TlAuI3 [P21/c] by r²SCAN+rVV10 -> net magnetic moment 0.00 μB/atom
PdAu2Bi3 [P63/mcm] by r2SCAN -> net magnetic moment 0.00 μB/atom